When HfZrTiN3 in P-6m2 is calculated with DFT (LDA), the computed VBM–CBM gap is 0.00 eV.

When YGaN2 in Pmc21 is calculated with optB88-vdW, the computed VBM–CBM gap is 1.19 eV.

When ordered Ge0.25Sn0.75C in Pmm2 is calculated with DFT (LDA), the computed VBM–CBM gap is 0.00 eV.

When FeAs2 in Pnnm is calculated with DFT-PBEsol, the computed VBM–CBM gap is 0.22 eV. As measured, FeAs2 (Pnnm) has a band gap of 0.22 eV (298 K).